{"compound": "hydroxylated hexagonal La₂O₃(0001) with a surface OH concentration of 10.0 × 10¹⁴ cm⁻²", "system": "O atom (in CHO2; bonded to C; accepting an H bond from O) of reacted HCOOH (split into CHO2 (on La) and H (on O)), adsorbed at a surface density of 0.83 × 10¹⁴ per cm²", "method": "HSE06 ΔSCF on r2SCAN+rVV10 geometries", "remark": "its lab check passed, but had no case like this; one of several forms of this termination; the surface is metastable, as it has a lower form; the substrate's O line converged slowly; other products may be lower; a little less sure, as it converged slowly", "binding energy offset of the oxygen 1s photoemission peak from the substrate's own peak [eV]": 3.07}
{"compound": "alpha-Al2O3", "space_group": "R-3c", "system": "C on Al's site next to La on Al's site, charge -1, atom: O with 3 Al at 1.77 to 1.86 Å and 1 La at 3.01 Å, 2.5 Å from the defect", "method": "PBEsol ΔSCF on r2SCAN geometries", "remark": "such values missed their lab check", "O 1s core-level shift (CLS) referenced to the ideal bulk crystal [eV]": -1.80}
{"compound": "amorphous In-Ga-Zn oxide (In:Ga:Zn = 10:1:1)", "system": "O atom (of those within 4 Å) whose 1s level changes most at interstitial H (charge -1)", "method": "HSE06 ΔSCF on r2SCAN geometries", "remark": "not checked against measurements; a learned potential made the glass; without the cell's charged background, about 0.2 eV higher per unit of positive charge; some sites aren't minima in HSE06; some sites include a lasting rearrangement of the glass; most sites probably have a lower form", "mean O 1s core-level binding-energy shift over 28 sites (relative to the O mean in the defect-free film) [eV]": -0.14, "O 1s chemical shift with respect to the average O 1s binding energy in the defect-free film, lowest of 28 sites [eV]": -0.86, "O 1s BE shift vs. the defect-free film's O mean (highest of 28 sites) [eV]": 0.78, "average O 1s binding energy shift of the 10 O atoms coordinated by 3 In, with respect to the O average in the defect-free film [eV]": -0.53, "mean O 1s binding-energy shift of the 6 sites coordinated by 3 In and 1 Ga, referenced to the mean for O in the defect-free film [eV]": 0.24, "average O 1s binding energy shift of the 4 O atoms coordinated by 4 In, with respect to the O average in the defect-free film [eV]": 0.19}
{"compound": "a-HfO₂ between two W(110) contacts (6.2 extra O/nm²)", "system": "O atom (bonded to 4 Hf at 2.08 to 2.50 Å; 2.6 Å from the defect's centre; 3.7 Å into the amorphous HfO2 from the electrode's outer plane) at interstitial O (1.4 Å outside the electrode's outer plane) in a stack", "method": "r2SCAN ΔSCF", "remark": "atoms' shifts narrowly missed their lab check; one small model of the interface; the stack has a lower, rebuilt form", "change in the same atom's O 1s binding energy on introducing the defect [eV]": 0.01}
{"compound": "amorphous Al₂O₃/amorphous In₃GaZn₂O₈ heterostructure", "system": "O atom (bonded to 1 H at 1.00 Å, 1 Zn at 2.00 Å and 2 In at 2.12 to 2.49 Å; bonded to the added H; 6.6 Å into the amorphous In3GaZn2O8 from the other interface) at W on In's site with added H (charge +3; spin moment 1 μB; 7.0 Å into the amorphous In3GaZn2O8 from the interface) in a stack", "method": "HSE06 ΔSCF", "remark": "atoms' shifts narrowly missed their lab check; one small model of the interface; the mean of any spin-split line; includes a wider rearrangement of the stack", "oxygen 1s binding energy minus its average over the interior of the amorphous In₃GaZn₂O₈ lacking the defect [eV]": 2.27}
{"compound": "Ga-Zn-O in the amorphous phase (Ga:Zn at. ratio 1:5)", "system": "O atom (neighbours Zn at 1.93 Å (which has 4 O), Zn at 1.98 Å (4 O), Zn at 1.99 Å (3 O), Zn at 2.23 Å (4 O); 3.94 Å from the defect) at an O vacancy (charge +2; the missing O was bonded to 4 Zn; nearest metals Zn at 2.0 Å, Zn at 2.2 Å, Zn at 2.6 Å, Zn at 2.9 Å and Zn at 3.3 Å)", "method": "LAK ΔSCF on r2SCAN geometries", "remark": "not checked against measurements; a learned potential made the glass; without the cell's charged background, about 0.2 eV higher per unit of positive charge", "EB(O 1s) − ⟨EB(O 1s, defect-free film)⟩ [eV]": 0.38}
{"compound": "GaN(10-10) fully covered with Ga-NH₂ and N-H groups (one NH₂ per top Ga, one H per top N)", "system": "O atom (in CO; bonded to C; accepting an H bond from N) of reacted CO (turned into CH2NO (with NH2 from the slab, on Ga)), adsorbed at a surface density of 1.01 × 10¹⁴ per cm²", "method": "PBEsol ΔSCF on r2SCAN+rVV10 geometries", "remark": "not checked against measurements; other products may be lower", "O 1s binding energy shift relative to O bonded to C in gas-phase CO [eV]": -7.32}
{"compound": "SiO₂/GaN(1-100) interface", "system": "O atom (bonded to 1 Si at 1.60 Å and 1 Ga at 1.84 Å with an angle of 129°; 2.9 Å from the defect's centre; 1.0 Å into the amorphous SiO2 from the interface) at an N vacancy (charge -1; 0.6 Å into the GaN from the interface) in a stack", "method": "r2SCAN ΔSCF on HSE06 geometries", "remark": "atoms' shifts narrowly missed their lab check; one small model of the interface", "oxygen 1s binding energy minus its average over the interior of the amorphous SiO₂ lacking the defect [eV]": -2.16}